When interstitial Na in β-Si3N4 in P63/m (charge +1, no free-carrier scattering, 1e20 defects/cm³) is calculated with r2SCAN + T-matrix and Boltzmann transport (remark: this method missed its lab check on dopants that give free carriers; the defect's scattering is probably a little low; this method makes the pure crystal's conductivity far too high; rough, as an atom is too loosely held to be harmonic), the κ_L (⊥ c, 300 K) is 104 W m-1 K-1 and the phonon thermal conductivity parallel to the c-axis at T = 300 K is 240 W m-1 K-1.
We ran r2SCAN on r2SCAN+rVV10 geometries on the adsorbed product of the step SiH3(NiPr2) → SiH3* + NiPr2* on uncovered (110) face of tungsten (surface concentration Γ = 0.88 nm⁻²) (remark: the product may have lower forms) and found that its work function (WF) of the surface with the adsorbed species is 3.78 eV.
When the Co(CO)₃(NO)* → Co(CO)₃* + NO* step on a mixed Co/Si-terminated CoSi(100) slab carrying 3.4 co-adsorbed CO per nm² (cell cross-section 1.17 nm^2) is calculated with harmonic transition-state theory on optB88-vdW//rev-vdW-DF2 (remark: the same calculation in rev-vdW-DF2 missed its lab check on clean surfaces' barriers; the barrier may be too high, as the path starts above the reactants' lowest state; may be too fast, as any rise to the separated fragments isn't counted), the log10 of the reactive sticking probability at 300 °C, assuming no blocking by the layer is 0.0.
When Zn diffusion along the Σ11 (113)[1-10] symmetric tilt grain boundary in fcc Ir is calculated with GGA-PBEsol (remark: the same calculation in r2SCAN missed its lab check), the activation energy Q for diffusion parallel to [1-10], incl. any defect formation is 2.90 eV, the activation energy Q for diffusion parallel to [33-2], incl. any defect formation is 4.08 eV, the activation energy in the easiest direction minus the bulk value is -1.53 eV and the activation energy in the easiest direction minus the bulk value, plus the segregation energy is -1.79 eV.